[PBEsol+D3] Cd2SnO4 (Pbam, no. 55), silicon on the oxygen site (5-fold site), 1 in 16 (remark: doubtful: it includes the strain energy of another functional's geometry): substitutional energy = 6.68 eV
[mBEEF] CdSnS2(11-20) surface (P63mc, no. 186), 10.2 Å film: E_vac − E_VBM = 5.68 eV
[HSE] InBiS2(010) surface (C2/m, no. 12), 7.4 Å film: E_vac − E_VBM = 4.78 eV
[vdW-DF2] Ti6WAl5 (Cmmm), (010) surface, 12.3 Å film: calculated band gap = 0.00 eV
[rVV10] MgS2C2O6F6 (R-3, no. 148), 2D form, 1 layer (remark: doubtful): hole eff. mass (directional harmonic avg.) = 5.438 m_e
[HISS] Mn3Ni (I4/mmm), (100) surface, 3.5 Å film: largest on-site spin moment = 4.287 μ_B
[HISS] ordered Cd0.6Hg0.4S0.4Te0.6(11-20) surface (R3m, no. 160), 6.6 Å film: calculated band gap = 2.14 eV
[HSE06+D3(BJ)] Sc2Br2Cl (C2/m, no. 12), neutral bromine vacancy (3-fold site), 30-atom cell, from the pure elements (remark: doubtful: it includes the strain energy of another functional's geometry): E_form = 4.29 eV
[HSE] Mg2ScPd (Cmcm, no. 63): density of states within about 0.4 eV of the Fermi energy = 0.500 states/eV per atom
[HISS] ordered In0.25Al0.75P0.25As0.75(11-20) surface (P3m1, no. 156), 6.1 Å film: EA = 4.20 eV
[PET-OMat-S (machine-learned potential)] RuWNiCuAl4 (Fmm2, no. 42) (remark: doubtful: the cell and its end members may not have kept one structure): energy relative to the composition-weighted average of Ru2NiCuAl4 and W2NiCuAl4 in their Pmmm forms = 32.57 meV atom⁻¹
[r²SCAN] ordered NbMnNiAl0.5Ga0.5 (P-4m2, no. 115): average volume per atom = 13.2 Å³/atom